When KAuCl2 (C2/m) is calculated with HSE06 hybrid DFT, the theoretical band gap E$_g$ is 5.04 eV.

We ran DFT (PBEsol) on a neutral Sb vacancy in Sr2AlSbO6 (Fm-3m) (40-atom cell) and found that its average outward relaxation of the first-neighbor shell around the defect is 0.094 Å and its largest atomic shift in the host crystal is 0.244 Å.

When Cu3SnSb (P21/m) is calculated with DFT (PBEsol), the formation energy is 0.06 eV atom⁻¹.

We ran DFT (PBEsol) on CdNb2O6 (C2/m) and found that its shear sound speed (polycrystalline) is 2.914 km/s and its Debye temperature derived from elastic moduli is 410.3 K.

We ran PET-OMAD-S (machine-learned potential) on the V$_{\mathrm{Mg}}^{0}$ defect in CaMg$_2$Au$_2$ (P4/mmm, tetragonal) (supercell size: 30 atoms, reference: pure elements) and found that its formation energy is 0.81 eV.

We ran HSE06 hybrid DFT on Be$_2$ZnCdSTe$_3$ (C2, monoclinic) and found that its Be$_2$Cd$_2$STe$_3$–Be$_2$Zn$_2$STe$_3$ mixing energy (Pmm2 endmembers as reference) is 5.299 meV per atom.

When Y2ScAlO6 (P21/c) is calculated with WC, the average electron effective mass is 1.26 m_e.

We ran r2SCAN meta-GGA on Mn substituting for Ir in Ir2NiGa (Fm-3m) (1 in 16) and found that its ΔE$_{sub}$ is -0.77 eV.

We ran r2SCAN meta-GGA on the S$_{\mathrm{F}}$ defect in MgVF$_6$ (R$\bar{3}$, rhombohedral) (substituted fraction x = 1/24) and found that its unit-cell parameter a is 5.165 Å, its c is 13.45 Å, its ⟨d⟩ from the doped site to its 2 NNs is 2.285 Å and its volume change per atom is 3.456 %.

We ran DFT (PBEsol) on the (0 0 1) surface of HfTe$_2$Cl$_2$ (C2/m, monoclinic) (12.9 Å slab) and found that its average nearest-neighbor distance is 2.597 Å, its z$_{max}$ − z$_{min}$ of the slab's atomic positions is 11.51 Å and its separation of the closest pair of atoms is 2.518 Å.

We ran r2SCAN+SOC on the (10$\bar{1}$0) surface of CaBi (P6$_3$/mmc, hexagonal) (12.6 Å slab) (remark: doubtful) and found that its E$_{vac}$ − E$_F$ is 2.62 eV.

We ran vdW-DF on the (10$\bar{1}$1) surface of Ir$_2$PdSn$_4$ (R$\bar{3}$m, rhombohedral) (7.2 Å slab) and found that its E$_{vac}$ − E$_F$ is 4.24 eV.